r2SCAN meta-GGA predicts that C-doped AlN (P63mc, 2.78% of Al sites substituted, 1.3×10²¹ cm⁻³) (periodic array of neutral dopants, at the undoped r2SCAN lattice, site symmetry m) (remark: not checked against measurements) has an average C nearest-neighbor distance of 1.804 Å, a shortest nearest-neighbour bond length at the carbon atom of 1.489 Å, a longest bond length around C of 2.724 Å, a C offset from the regular lattice position of 0.59 Å, a supercell magnetic moment per dopant atom of 1 μ_B and a mean bond distance between the atom to be replaced and its first neighbours in the perfect host crystal of 1.891 Å.